Relaxed structures from a DFT study of the reaction CF* → C* + F* on Ru(0001) precovered with 5.9 I per nm²

They can include metastable forms and reference structures, such as a clean host or a free molecule. Learned potentials proposed many of the starting structures, and made any amorphous part.

A slab (I6Ru64), relaxed in rev-vdW-DF2 with the first 32 atoms held:
70
Lattice="10.8425 0 0 -5.4212 9.3898 0 0 0 22.5" pbc="T T F"
Ru 0 1.565 6
Ru 2.711 1.565 6
Ru 5.421 1.565 6
Ru 8.132 1.565 6
Ru -1.355 3.912 6
Ru 1.355 3.912 6
Ru 4.066 3.912 6
Ru 6.777 3.912 6
Ru -2.711 6.26 6
Ru 0 6.26 6
Ru 2.711 6.26 6
Ru 5.421 6.26 6
Ru -4.066 8.607 6
Ru -1.355 8.607 6
Ru 1.355 8.607 6
Ru 4.066 8.607 6
Ru 1.355 0.783 8.138
Ru 4.066 0.783 8.138
Ru 6.777 0.783 8.138
Ru 9.487 0.783 8.138
Ru 0 3.13 8.138
Ru 2.711 3.13 8.138
Ru 5.421 3.13 8.138
Ru 8.132 3.13 8.138
Ru -1.355 5.477 8.138
Ru 1.355 5.477 8.138
Ru 4.066 5.477 8.138
Ru 6.777 5.477 8.138
Ru -2.711 7.825 8.138
Ru 0 7.825 8.138
Ru 2.711 7.825 8.138
Ru 5.421 7.825 8.138
Ru 0.003 1.56 10.265
Ru 2.72 1.561 10.271
Ru 5.424 1.569 10.272
Ru 8.134 1.562 10.267
Ru -1.355 3.91 10.261
Ru 1.357 3.908 10.276
Ru 4.078 3.911 10.284
Ru 6.779 3.908 10.276
Ru -2.709 6.264 10.27
Ru 0.01 6.258 10.259
Ru 2.718 6.252 10.271
Ru 5.419 6.26 10.271
Ru -4.074 8.591 10.265
Ru -1.353 8.608 10.264
Ru 1.359 8.607 10.269
Ru 4.079 8.603 10.27
Ru 1.332 0.768 12.322
Ru 4.079 0.763 12.33
Ru 6.793 0.79 12.322
Ru 9.484 0.765 12.327
Ru -0.003 3.12 12.315
Ru 2.704 3.12 12.332
Ru 8.141 3.136 12.331
Ru -1.346 5.473 12.301
Ru 1.353 5.477 12.322
Ru 4.061 5.488 12.347
Ru 6.787 5.5 12.334
Ru -2.721 7.835 12.338
Ru -0.015 7.824 12.318
Ru 2.719 7.805 12.325
Ru 5.438 7.822 12.316
Ru 5.414 3.124 12.356
I 1.168 2.284 14.58
I -2.612 4.811 14.561
I 2.609 6.223 14.591
I -1.342 8.568 14.585
I 8.16 0.774 14.68
I 4.953 3.086 14.984
